Calculated properties

formula; system; functional; remark; transition level above valence band of 4H-SiC (+2/+1) [eV]
Si vacancy near the interface of a SiO2 layer on 4H-SiC(11-20); 2.3 Å into the 4H-SiC from interface 1, at a site bonded to 4 C; HISS; "one site in one model; the defect moves or rebonds away from this site; its rebonding leaves an atom further out short of a bond; the same calculation in HSE06 missed its lab check"; 1.26